formula	space group	case	method	remark	result
amorphous 10:1:1 indium-gallium-zinc oxide	-	In atom (with a share of the trapped electrons; neighbours O at 2.16, 2.18 and 2.19 Å; nearest metal In at 3.20 Å; 1.82 Å from the defect) at an O vacancy (charge 0; the missing O was bonded to 4 In; nearest metals In at 1.8 Å, In at 2.0 Å, In at 2.4 Å, In at 2.7 Å and In at 3.9 Å)	LAK ΔSCF on r2SCAN geometries	not checked against measurements; a learned potential made the glass	core-level In 3d binding-energy shift (relative to its element's mean in the defect-free film) -0.28 eV
TaSi2	No. 180	vacancy-mediated Pd diffusion, Si-site species + V_Si pair, chemical-potential range cut off by elemental precipitation or spontaneous vacancies, stability against other compounds not imposed	PBEsol on r2SCAN geometries	the same calculation in r2SCAN missed its lab check; diffusion in real samples may be far faster	activation energy of diffusion with equilibrium vacancies (Ta-rich) 2.24 eV; activation energy of diffusion with equilibrium vacancies (Si-rich) 3.11 eV